{"compound": "BiCu4InSn2", "space_group": "Pmm2, no. 25", "method": "DFT (r2SCAN)", "transverse sound velocity vt of the polycrystalline aggregate [km/s]": 2.005, "Debye temperature derived from elastic moduli [K]": 249.5}
{"compound": "La3O4At", "space_group": "P4/mmm", "system": "Y substituting for La (4-fold site), 1 in 12", "method": "DFT-PBEsol", "computed largest spacing between adjacent energy levels near the Fermi level [eV]": 2.677, "computed energy of the lowest unoccupied state relative to the highest occupied state [eV]": 2.677}
{"compound": "InGa4PAs4", "space_group": "R3m", "method": "r²SCAN+D3(BJ)-ATM", "electron effective mass [m_0]": 0.05}
{"compound": "Si4CGe3", "space_group": "Pmm2", "method": "AM05", "density of states within about 0.4 eV of the Fermi energy [states/eV per atom]": 0.094}
{"compound": "HfS2Se2Ti", "space_group": "Pm, no. 6", "system": "ultrathin sheet, layer count 1", "method": "HSE06+D3", "electron affinity χ [eV]": 5.18}
{"compound": "As7Ga3In4", "space_group": "Cm, no. 8", "system": "Hg-for-In substitution (site 3 of 4), 1 in every 12 substituted", "method": "vdW-DF-C09", "computed energy of the lowest unoccupied state relative to the highest occupied state [eV]": 0.000}
{"compound": "CdHg2S5Zn2", "space_group": "R3m, no. 160", "method": "DFT (r2SCAN)", "electron effective mass [m_0]": 0.11}
{"compound": "Y3MnAl3Si2", "space_group": "P-62m", "method": "MS2", "density of states within about 0.4 eV of the Fermi energy [states/eV per atom]": 0.418, "spin polarisation in the vicinity of the Fermi level [%]": -32.51, "highest spin moment of any atom [μB]": 2.447}
{"compound": "Ga2InTe4", "space_group": "I-4, no. 82", "system": "neutral Te vacancy, 35-site supercell", "method": "HSE12s", "density of states within about 0.4 eV of the Fermi energy [states/eV per atom]": 0.206}
{"compound": "Ge2NbSb2Zr", "space_group": "P4mm, no. 99", "method": "DFT (r2SCAN)", "density of states within about 0.4 eV of the Fermi energy [states/eV per atom]": 0.289}
{"compound": "(110) AuZnZr2 surface", "space_group": "P4/mmm, no. 123", "system": "8.7-Å-thick slab", "method": "DFT-PBEsol", "density of states within about 0.2 eV of the Fermi energy [states/eV per atom]": 1.139}
{"compound": "(110) Ag4Cu surface", "space_group": "P4/nmm, no. 129", "system": "8.1-Å-thick slab", "method": "r²SCAN+D3(BJ)", "remark": "doubtful", "density of states within about 0.2 eV of the Fermi energy [states/eV per atom]": 0.226}
{"compound": "CHf6N6V", "space_group": "I4/mmm, no. 139", "system": "W-for-Hf substitution (site 3 of 3), dopant: W, 16.7%", "method": "DFT (r2SCAN)", "density of states within about 0.4 eV of the Fermi energy [states/eV per atom]": 0.419}
{"compound": "Cd3Hg2S2Te3", "space_group": "R3m", "method": "Stillinger-Weber (force field)", "lowest optical phonon frequency at Γ (imaginary shown as negative) [cm^-1]": 28.20}
{"compound": "(10-10) LaNiP2Sc surface", "space_group": "P6_3mc, no. 186", "system": "10.4-Å-thick slab", "method": "hybrid DFT (HSE06)", "density of states within about 0.2 eV of the Fermi energy [states/eV per atom]": 0.290}
{"compound": "CMo3N3Ta", "space_group": "P3m1, no. 156", "system": "neutral antisite C on the N sublattice (site 2 of 3), 32-atom simulation cell, with respect to the elemental phases", "method": "MACE-MPA-0 (machine-learned potential)", "formation enthalpy [eV]": 0.08}
{"compound": "BNi2Pd", "space_group": "Cmcm, no. 63", "method": "hybrid DFT (HSE06)", "remark": "doubtful: it relaxed to a cell whose proportions differ from the given one's by over 8%", "formation energy [eV per atom]": -0.20}
{"compound": "BaIrO6Pt", "space_group": "P312, no. 149", "method": "hybrid DFT (HSE06)", "net magnetic moment μ [μB/atom]": 0.33}
{"compound": "AlAs3GaIn2N", "space_group": "Aem2, no. 39", "method": "DFT (r2SCAN)", "V/N [Å3/atom]": 21.8}
{"compound": "(010) Bi2O2S3Sr2 surface", "space_group": "C2/m, no. 12", "system": "5.9-Å-thick slab", "method": "hybrid DFT (HSE06)", "valence band maximum below the vacuum level [eV]": 3.86}
{"compound": "As2P10Ru4Y", "space_group": "P1, no. 1", "method": "DFT-PBEsol", "V/N [Å3/atom]": 15.5}
{"compound": "HfW3C4", "space_group": "C2/m", "method": "DFT (r2SCAN)", "lattice parameter along the a axis [Å]": 10.33, "b [Å]": 3.114, "c [Å]": 5.473, "mass per unit volume [g/cc]": 14.87, "average nearest-neighbor distance [Å]": 2.157, "conventional-cell β [deg]": 99.08}
{"compound": "Y5RuIr4", "space_group": "P4/mmm", "system": "(110) surface, 9.6 Å film", "method": "DFT (r2SCAN)", "surface energy σ [J/m²]": 1.55}
{"compound": "zinc telluride (ZnTe)", "space_group": "P6_422, no. 181", "system": "Pd-for-Zn substitution, 1 in every 12 substituted", "method": "EV93", "computed largest spacing between adjacent energy levels near the Fermi level [eV]": 0.318, "computed energy of the lowest unoccupied state relative to the highest occupied state [eV]": 0.000, "observed": "undoped ZnTe (F-43m): band gap = 2.3 eV (bulk)"}